Calculated properties

At the r²SCAN level, Se substituting for S in CuS2 (Pa-3) (12.5% Se) shows an electronic density of states near the Fermi level (within about 0.4 eV) of 0.509 states/eV per atom. At the SCAN level, C3Ta2Zr (P-3m1, No. 164) shows an electronic density of states near the Fermi level (within about 0.4 eV) of 0.265 states/eV per atom. At the vdW-DF level, a tantalum-on-molybdenum substitution (TaMo) in CMo3P2 (R32, No. 155) (8.33% Ta-doped) shows an electronic density of states near the Fermi level (within about 0.4 eV) of 0.409 states/eV per atom. According to r²SCAN, B substituting for N (site 3 of 4) in Hf2Ti3CN4 (R3m) (8.33% B) has an electronic density of states near the Fermi level (within about 0.4 eV) of 0.309 states/eV per atom. At the PBEsol level, a gallium-on-antimony substitution (GaSb) in NaCl-type tin antimonide (substituted fraction x = 1/16) shows an electronic density of states near the Fermi level (within about 0.4 eV) of 0.482 states/eV per atom. At the LDA level, a tin-on-arsenic substitution (SnAs) in AsFe2I (P4mm, No. 99) (12.5% Sn-doped) shows an electronic density of states near the Fermi level (within about 0.4 eV) of 0.647 states/eV per atom, a spin polarization near EF of -10.14 %, a net magnetic moment of the simulation cell (spin only) of 38.68 μB and a largest local spin magnetic moment μ_spin of 2.465 μB. At the LDA level, Hf2MnAs2 (Cm) shows an electronic density of states near the Fermi level (within about 0.4 eV) of 0.630 states/eV per atom, a spin polarization near EF of 2.73 % and a largest local spin magnetic moment μ_spin of 2.392 μB. According to PBEsol, Mo2N4TiV (P-3m1, No. 164) has an electronic density of states near the Fermi level (within about 0.4 eV) of 0.369 states/eV per atom. According to PBE, NbO6Sr2Ti (P4/mmm, No. 123) has an electronic density of states near the Fermi level (within about 0.4 eV) of 0.203 states/eV per atom. According to WC, a fluorine-on-oxygen substitution (FO) (6-fold site) in HfO6RuSr2 (I4/m, No. 87) (16.7% F-doped) (remark: doubtful) has an electronic density of states near the Fermi level (within about 0.4 eV) of 0.289 states/eV per atom and a spin polarization near EF of -63.62 %. At the PBE level, Na substituting for Zr in HfZr3 (P63/mmc) (5.56% Na) shows an electronic density of states near the Fermi level (within about 0.4 eV) of 0.990 states/eV per atom. According to vdW-DF-cx, CCdSc3 (Pm-3m, No. 221) (remark: doubtful) has an electronic density of states near the Fermi level (within about 0.4 eV) of 0.892 states/eV per atom.